First-principles data

GdSrF5 in P4/mmm by SevenNet-0+D3(BJ) (machine-learned potential) => minimum optical phonon frequency ω_min at the Γ point (imaginary modes negative) 54.33 cm-1